Calculated properties

amorphous In-Ga-O with In:Ga = 1:5, O atom (bonded to 3 Ga; 2.83 Å from the defect) at interstitial H (charge -1; as H on metal; nearest metals Ga at 1.5 Å, In at 2.3 Å, Ga at 2.3 Å, Ga at 3.5 Å and Ga at 3.5 Å) / LAK on r2SCAN geometries (remark: such values missed their lab check; a learned potential made the glass; usually not the lowest form at this charge; includes a lasting rearrangement of the glass) / quadrupole coupling C_Q of ¹⁷O: 4.66 MHz
wurtzite AlN (P63mc), C on N's site next to Zn on Al's site, charge -1, spin 1/2, about C3v symmetry, nucleus: Al with 4 N at 1.86 to 1.90 Å, 4.89 Å from the atom with the most spin, mean of 3 alike / r2SCAN on HSE06 geometries (remark: the isotropic part lacks core polarization) / isotropic ²⁷Al hyperfine coupling a: 4.87 MHz / axial ²⁷Al hyperfine coupling b (A∥ = a + 2b): 0.89 MHz
MoP (#187), Os$_{\mathrm{P}}$ defect, rich limits set by the pure elements or spontaneous vacancies, ignoring other compounds / r²SCAN (remark: not checked against measurements) / solution energy (Mo-rich, Os from bulk Os): 3.63 eV / solution energy (P-rich, Os from bulk Os): 5.04 eV
(2×1)-reconstructed Ge(100) surface with one Ge–OH and one Ge–H per dimer, all Ge–OH on the same side of the row, surface O atom (bonded to 2 H and Ge; donating an H bond to Cl, donating an H bond to O; 0.1 Å below the adsorbate-free surface's top heavy atom) beside reacted Cl2 (split into Cl (on Ge) and Cl (with no bond to the surface)), coverage 0.78 per nm² / HSE06 ΔSCF on r2SCAN+rVV10 geometries (remark: other products may be lower) / core-level O 1s binding energy (from the vacuum level of the adsorbate-free surface, calibrated to one measured line): 538.24 eV
I adatom on (CH$_{3}$)$_{3}$CN-precovered (2.4 per nm²), Si-terminated tetragonal MoSi$_{2}$(112), 1.65 nm² cell / rev-vdW-DF2 / shortest bond from adsorbate I to surface Si: 2.67 Å
isolated Sn adatom at a close-packed step edge of Cu(100) / GGA-PBEsol (remark: the same calculation in r2SCAN+rVV10 missed its lab check on barriers) / hopping barrier on the upper terrace: 0.482 eV / hopping barrier along the step's foot: 0.225 eV / barrier for descending the step by a hop, from its upper edge: 0.897 eV / Ehrlich-Schwoebel barrier by a hop (descent saddle less terrace saddle): 0.418 eV / barrier for descending the step by exchange, from its upper edge: 0.478 eV / Ehrlich-Schwoebel barrier by exchange (descent saddle less terrace saddle): -0.001 eV
Al(CH$_{3}$)$_{2}$ adsorbed on Al-terminated γ-TiAl(110) precovered with 17.5 F per nm², 1.37 nm² cell / r2SCAN+rVV10//rev-vdW-DF2 (remark: the same calculation in rev-vdW-DF2 missed its lab check on clean surfaces; the surface itself rearranges; the layer has a lower arrangement that the search missed; the search may have missed a lower arrangement of the layer; may include a further rebuilding of the surface; the slab's lower magnetic state isn't used) / formation energy (against Al(s), CH4(g) and H2(g)): 0.09 eV
orthorhombic Sb$_{2}$Se$_{3}$, F$_{\mathrm{Se}}$ defect, on the 4c site with 3 Sb neighbours at a mean 2.87 Å, with the pure elements as reservoirs / rev-vdW-DF2 with HSE06 band edges (remark: not checked against measurements) / formation energy with Fermi level in mid gap: -2.26 eV / most stable charge with Fermi level in mid gap: 1 e
SiClI(ads) → SiCl(ads) + I(ads) on CoSi$_{2}$(110) with mixed Co/Si termination / RPBE//rev-vdW-DF2 / activation barrier from the adsorbed reactant: 0.20 eV
amorphous In-Ga-Zn-O (In:Ga:Zn = 3:1:2), Zn atom (neighbours O at 1.91, 2.01 and 2.05 Å; H at 1.67 Å; nearest metal Zn at 2.66 Å; 1.67 Å from the defect) at an O vacancy with one H 4.0 Å away (charge -1; as H on metal; the missing O was bonded to 2 In and 2 Zn; the metals nearest to the vacant site are In at 1.3 Å, In at 1.7 Å, In at 2.8 Å, Zn at 3.8 Å and Ga at 3.8 Å) / HSE06 ΔSCF on r2SCAN geometries (remark: not checked against measurements; a learned potential made the glass; metals trap two of the electrons, and in HSE06 such forms are almost never as stable as charge +1; without the cell's charged background, about 0.2 eV higher per unit of positive charge) / core-level Zn 2p binding-energy shift (relative to its element's mean in the defect-free film): 0.12 eV
hydrogen-terminated silicon (110) with one Si-H bond per top-layer atom, etch step (*Si)(*SiH)2Si• + NF3(g) → (*Si)(*SiH)2SiF + NF2(g) (the dangling bond taking F from NF3), 1.25 nm² cell / HSE06-D3(BJ)//r2SCAN+rVV10 (remark: its k-points omit Γ, so the gap may be too wide) / theoretical gap of the thin slab with its surface states (before the step): 1.57 eV / highest occupied level of the slab (before the step, relative to vacuum): -5.28 eV / lowest unoccupied level of the slab (before the step, relative to vacuum): -3.71 eV / theoretical gap of the thin slab with its surface states (at the transition state): 1.42 eV / theoretical gap of the thin slab with its surface states (after the step, with any gaseous product gone): 2.51 eV / highest occupied level of the slab (after the step, with any gaseous product gone, relative to vacuum): -5.69 eV
two-step thermal ALD of Rh on Rh(111), with a [RhCl(PF₃)₂]2 dose followed by a SiH₄ dose, doses: 10 Pa for 2 s then 100 Pa for 10 s, with 5 s purges / a mean-field microkinetic model on r2SCAN+rVV10//rev-vdW-DF2 (worse than guessing on published processes) (remark: this model missed its lab check; some by-products' volatility is assumed; the slab's lower magnetic state isn't used; self-limited growth, with solid Rh2P favoured) / net Rh growth per cycle (400 °C): 30 atoms/nm²